MACE-MPA-0 (machine-learned potential) run on Pd2NiAu (R-3m) finished: V/N = 15.2 Å³/atom
WC run on BaAl2Te4 (P4/nbm), (101) surface, 7.8 Å film finished: conduction band minimum below the vacuum level = 3.10 eV
DFT (PBEsol) run on Ba2Sr3Ca intermetallic (Amm2, #38) finished: density = 3.075 g/cm³, mean NN distance = 4.135 Å, unit-cell edge length a = 6.873 Å, b-axis lattice constant = 12.54 Å, c-axis length = 7.239 Å, average distance d_avg from Ba to the 12 nearest atoms = 4.192 Å
DFT (r2SCAN) run on barium calcium sulfide (Ba3CaS4) (Cmmm, #65) finished: harmonic mean of the directional hole effective masses = 0.596 m_e, VRH shear modulus G = 27.98 GPa, Hill-averaged Young's modulus = 70.15 GPa, ν_VRH = 0.254, longitudinal wave speed c_L in a polycrystal = 4.645 km s⁻¹, aggregate shear-wave velocity V_S = 2.668 km s⁻¹